DFT results

Q: What does r²SCAN+rVV10 give for Cs₂MnSnSe₄ [No. 70]?
A: The mean Bader basin volume (Cs) is 39.9 Å³, the mean Bader basin volume (Mn) is 15.3 Å³, the mean Bader basin volume (Sn) is 20.3 Å³ and the mean Bader basin volume (Se) is 41.1 Å³.

Task: estimate the r2SCAN result for La₃Ag₂Zn₂Si₄ [No. 71].
Answer: nearest neighbours (Si–Si) 2.38 Å, nearest neighbours (Zn–Si) 2.39 Å, nearest neighbours (Ag–Si) 2.61 Å, nearest neighbours (La–Zn) 3.22 Å and nearest neighbours (La–Si) 3.24 Å

Q: What does r2SCAN give for LaNi₃ZnAl [No. 10]?
A: The mean Bader charge (La) is 1.40 e, the mean Bader charge (Ni) is -0.81 e, the mean Bader charge (Zn) is -0.32 e and the mean Bader charge (Al) is 1.34 e.

Q: What does r²SCAN+U+rVV10 give for ScVO2Cl2 [Pmm2]?
A: The field gradient Vzz (Sc) is -3.28 ×10²¹ V/m², the field gradient's asymmetry (Sc) is 0.29, the quadrupole coupling size (Sc) is 17.5 MHz, the highest NQR line (Sc) is 3.71 MHz, the field gradient Vzz (V) is -6.90 ×10²¹ V/m² and the field gradient's asymmetry (V) is 0.45.

Q: What does r²SCAN+rVV10 give for C20H16N4O16Pr2 [P-1]?
A: The electron mass (at 10° from [1−11]) is 4.6 m_e, the electron mass (at 19° from the normal to the ac plane) is 7.0 m_e and the electron mass (at 25° from a) is 18 m_e.

Q: What does r²SCAN+rVV10 give for KNa₂Tl₃Br₆ [No. 12]?
A: The band centre from the valence band top (filled shells, Br 4p) is -1.66 eV.

Q: What does r²SCAN+rVV10 give for C₁₃H₁₀ClNO₂ [No. 1]?
A: The energy above hull is 260 meV/atom, the cohesive energy is 5.17 eV/atom and the density is 1.59 g/cm³.

Q: What does r2SCAN give for Y₃Cu₂Sn₄ [No. 12]?
A: The mean interband ε2 from 800 to 2500 nm is 27.

Q: What does r²SCAN+rVV10 give for Ca₂SnBr₆ [No. 166]?
A: The electrons per atom (filled shells, Sn 5s) is 2.0, the band centre from the valence band top (filled shells, Sn 5s) is -4.78 eV, the electrons per atom (filled shells, Sn 5p) is 1.4, the electrons per atom (filled shells, Br 4p) is 5.6 and the band centre from the valence band top (filled shells, Br 4p) is -2.29 eV.

Task: estimate the r²SCAN+rVV10 result for AgV₂Te₄ [No. 141].
Answer: magnetisation 0.23 T and spin polarisation at Fermi level 51 %

Q: What does r2SCAN give for Ca₂RhAgN [No. 123] (remark: metallic, and in good metals electrons carry most of the heat)?
A: The electronic thermal conductivity by Wiedemann Franz at 300 K is 88 W/(m K), the bulk over shear modulus is 1.87, the longitudinal sound speed is 5.14 km/s, the transverse sound speed is 2.87 km/s, the mean sound speed is 3.20 km/s, the Debye temperature is 356 K and the minimum lattice thermal conductivity is 0.85 W/(m K).

Task: estimate the HSE06 result for BaSrCd₂O₂S₂ [No. 156].
Answer: computed band gap 3.0 eV